Computed values

Crystal & Symmetry & Case & Functional & Remark & Result & lab value \\
\hline
trigonal ordered In0.25Ga0.25Al0.5N & P3m1, trigonal & +2% (0001) biaxial strain, out-of-plane dimension fixed & DFT (PBE) & - & average nearest-neighbour interatomic distance 1.962 Å; d$_{min}$(Al–first shell) 1.895 Å; longest Al–neighbour distance in the first coordination sphere 1.993 Å & - \\
HSnPO$_{3}$ & - & 2D form, in-plane uniaxial ε = +2.25%, ⊥ shortest lattice translation & DFT (PBEsol) & - & reciprocal of the direction-averaged inverse hole effective mass 1.455 m_0; ΔE vs. the undeformed cell -0.083 meV per atom; in-plane uniaxial stress (+ tensile, − compressive) 0.195 N/m & - \\
CdI2-type TiTe$_{2}$ & - & - & PBE+D3(BJ) & doubtful & out-of-plane (c-axis) ρλ product 47.81 10⁻¹⁶ Ω m² & - \\
PdWTe$_{4}$ & P-3m1 & - & rev-vdW-DF2 & - & V/N 26.5 Å3/atom & - \\
cubic GaN & - & - & r2SCAN+D3(BJ) & - & calculated direct band gap 2.192 eV & band gap = 3.3 eV (zincblende, low temperature) \\
FeNbO$_{4}$ & Cmmm & FM & DFT (PBEsol) & - & heat of formation -2.08 eV per atom & - \\
Na$_{2}$MgSn & P6$_{3}$/mmc & biaxially strained by -3% in the (0001) plane & PET-OMat-S (machine-learned potential) & - & ΔE vs. the undeformed cell 13.19 meV per atom; avg. in-plane stress (+ = tension) -2.704 GPa & - \\
Sr2ZrSnO6 & P4mm & - & DFT (PBE) & - & heat of formation -2.71 eV per atom & - \\
Li$_{2}$PbO$_{2}$ & C2/c & - & MACE-MPA-0 (machine-learned potential) & - & heat of formation -1.53 eV per atom & - \\
GaAl$_{2}$N$_{3}$ & Cm & Cm ordering, 39% unlike pairs & HSE03 & doubtful: it includes the strain energy of another functional's geometry & energy per atom referenced to the Cm-ordered phase with 50% unlike pairs 1.571 meV per atom & - \\
Nb$_{5}$MoN$_{6}$ & P-6m2 & biaxially strained by -3% in the (0001) plane & DFT-LDA & - & calculated energy band gap 0.00 eV & - \\
CsZnAs$_{3}$O$_{6}$ & R3 & - & r2SCAN meta-GGA & - & calculated energy band gap 3.40 eV & - \\
Cd$_{2}$NiWO$_{6}$ & R-3 & - & r2SCAN meta-GGA & - & maximum local spin moment 1.690 μB & - \\
Ti$_{4}$Ta$_{3}$VC$_{8}$ & C2/m & +2.4% [001] uniaxial strain, lateral dimensions fixed & DFT-LDA & doubtful: the average over energy may be far from the value at the Fermi level itself, and can even change the other way & DOS within ~0.4 eV of E$_{F}$ 0.357 states/eV per atom & - \\
Pr$_{2}$Ni$_{5}$B$_{4}$ & C2/m & - & DFT (PBE) & - & heat of formation -0.46 eV per atom & - \\
HfGeSi$_{2}$O$_{8}$ & Immm & - & DFT (PBEsol) & without LO-TO splitting & highest-frequency Γ mode without LO–TO splitting 913 1/cm & - \\